Computed values

Crystal & Symmetry & Theory & Result \\
\hline
Ce6RuBr10 & P-1 & r2SCAN+U & Vzz(Ru) -22.5 ×10²¹ V/m²; electric field gradient asymmetry η at the ruthenium nucleus 0.12; magnitude of the Ru quadrupole coupling constant 250 MHz; highest ν_NQR(Ru) 74.9 MHz \\
Li₈N₂Se & I4₁md & HSE06 & computed band gap 3.00 eV \\
RhPtCuIn & F4̄3m & r²SCAN & DOS(EF) 0.25 per eV per atom \\
CuFeCrS₄ & P4₁22 & r²SCAN & net magnetic moment μ 0.00 Bohr magnetons per atom \\